DFT results

the reaction RuOF4* + AlH3* → AlH3F* + RuOF3* on Ru(0001) by r²SCAN+rVV10//rev-vdW-DF2 (remark: the same calculation in rev-vdW-DF2 missed its lab check) → ETS − EIS, with the reactants adsorbed separately as the initial state 0.13 eV
titanium monoaluminide in No. 123, SISF on (111), offset by 1/6[112̄], ε⊥ = 3% (tensile), with the work term at fixed normal stress by PBEsol on r²SCAN geometries (remark: the same calculation in r2SCAN missed its lab check) → fault energy per unit area 175 mJ/m²
neutral Mo atom interacting with a neutral Bi atom in vacuum, μ < 0 if Bi is δ−, lowest-energy electronic solution found by scalar-relativistic r²SCAN → permanent dipole moment (PDM) at R = 0.4 Å -3.53 D, permanent dipole moment (PDM) at R = 0.45 Å -2.86 D, permanent dipole moment (PDM) at R = 0.5 Å -5.55 D, permanent dipole moment (PDM) at R = 0.6 Å -0.12 D, permanent dipole moment (PDM) at R = 0.7 Å -0.21 D, permanent dipole moment (PDM) at R = 0.8 Å 0.02 D
solid Ti(C13H14)(OMe)(Me) (C13H14 has SMILES CC(C)(c1ccc[cH-]1)c1ccc[cH-]1), molecular crystal, SG P21/c, 4 f.u./primitive cell, hypothetical packing modeled on the Zr analog by rev-vdW-DF2 → mass density 1.382 g/cm³, unique-axis length 14.187 angstrom
amorphous In-Ga-Zn oxide (In:Ga:Zn = 1:1:4), Ga atom (bonded to 4 O; to 5 O without the defect; 1.90 Å from the defect) at an O vacancy (charge +2; the missing O was bonded to 1 In, 1 Ga and 1 Zn; nearest metals Ga at 1.9 Å, In at 2.1 Å, Zn at 2.3 Å, Zn at 3.2 Å and Zn at 3.3 Å) by r2SCAN (remark: not checked against measurements; a learned potential made the glass; includes a lasting rearrangement of the glass; without the cell's charged background, about 0.2 eV higher per unit of positive charge; with the core hole its sign may differ) → Ga 1s binding energy shift in the initial-state approximation, relative to the Ga mean in the pristine film 0.14 eV, initial-state Ga 1s core-level binding energy shift relative to the same atom in the defect-free structure 0.17 eV
Y-doped wurtzite GaN with Y on 16.7% of cation sites, (0001) film, εxx = εyy = +2%, single SQS cell (Ga₄₀Y₈N₄₈) by HSE06 on r²SCAN+rVV10 geometries (remark: this method missed its lab check) → theoretical VBM–CBM gap (counting any defect levels) 2.86 eV
LaPdPb in No. 189, cell and coordinates from the r²SCAN meta-GGA by HSE06 + Boltzmann transport with a constant mean free path (remark: the same calculation in r2SCAN missed its lab check; so anisotropic that a polycrystal's value can lie far from the mean) → ordinary Hall coefficient for B ∥ a and ωcτ ≪ 1 at 295 K (RH < 0 for electrons) 5.68 ×10⁻¹⁰ m³/C, low-field ordinary Hall coefficient RH at 295 K for B ∥ c -19.9 ×10⁻¹⁰ m³/C, ordinary RH at 295 K (low-field limit, directional average, negative if electron-like) -2.85 ×10⁻¹⁰ m³/C
AcOOH-mediated oxidation of the silicon model compound SiH₂(OH)–SiH₂F at its Si–Si bond in water, 1 M etchant, +3 explicit H2O, multi-step oxidation by PBE0-D3(BJ)/SMD//B3LYP-D4 (remark: this method missed its lab check) → Gibbs free energy barrier at 25 °C (largest rise from the reactants or any preceding minimum) 51.6 kJ/mol, log₁₀(k_TST/s⁻¹) per bond (25 °C, [etchant] = 1 M) 3.7